compound  symmetry  functional  result
rhombohedral cobalt hexafluorozirconate  No. 148  r²SCAN  crystallographic density D$_x$ 3.66 g/cm3; energy relative to competing phases 23 meV per atom; E$_{coh}$ 5.31 eV per atom
KSrBi  P4/nmm  r2SCAN+rVV10  crystallographic density D$_x$ 4.13 g/cm3; E$_{coh}$ 2.63 eV per atom